DFT results

Cu(111) (clean surface), surface Cu atom (bonded to 9 Cu, and to Ga and I of the adsorbate; level with the adsorbate-free surface's top heavy atom) beside reacted GaI3 (split into GaI (on Cu) and 2 × I (on Cu)), coverage 1.14 per nm² / r²SCAN+rVV10 (remark: other products may be lower) / shortest bond length Cu-Cu 2.49 Å / longest bond length Cu-Cu 2.55 Å / bond length Cu-Ga (to the adsorbate) 2.76 Å / bond length Cu-I (to the adsorbate) 2.84 Å